First-principles data

AuAl (P21/m) by r2SCAN+SOC → E_form -0.44 eV/atom; vs measured: AuAl (phase not stated): formation enthalpy = -18.5 kcal/mol (298 K)
Li₁₀SiP₂Se₁₂ (#105), +1% strain along the [100] axis, no transverse cell relaxation by DFT-r2SCAN → ΔE vs. the undeformed cell 0.259 meV/atom, σ (uniaxial, tension positive) 0.370 GPa
carbon dioxide (CO₂) (#136), at p = 1 GPa by HSE06+D3 → c lattice constant 4.690 Å, density 1.777 g/cm^3, average nearest-neighbor distance ⟨dNN⟩ 1.161 Å, distance from carbon to the closest atom in its first coordination shell 1.161 Å, longest C bond length in the first coordination shell 1.161 Å; vs measured: CO2 (dry ice, Pa-3) at ambient pressure: density = 1560 kg/m³
MgV₂S₄ (#58), in the unit cell of MgNb₂S₄ by DFT-PBEsol (remark: doubtful: the gap is so narrow that the bands may be inverted) → harmonic average of the effective mass of holes over crystal directions 0.951 mₑ
Ni₃Ga (#139) by r2SCAN+rVV10 → average volume per atom 10.9 A^3/atom
FeSbP (#31), in the unit cell of RuSbP by DFT-PBEsol → Debye temperature from elastic constants 434.3 K
rock-salt HfN (Fm-3m) by MACE-MPA-0 (machine-learned potential) → K0 283 GPa; vs measured: bulk modulus = 306 GPa (rock salt)
MgSe2 (Pnnm) by PET-OMAD-S (machine-learned potential) → average volume per atom 22.7 A^3/atom
chloroform (CHCl₃) (#173), at p = 8 GPa by TASK → me* 1.20 mₑ
Si₂CSn (#25), at p = 4.5 GPa by DFT-r2SCAN (remark: doubtful) → unit-cell edge length a 4.086 Å, distance from carbon to the closest atom in its first coordination shell 1.933 Å
Cs₃InF₆ (#225) by DFT-HSE06 → theoretical smallest direct gap 7.672 eV
CrMoPAs₃ (#8), in the unit cell of WMoPAs₃ by DFT-PBEsol → N(E) within ~0.2 eV of EF 0.400 states/eV per atom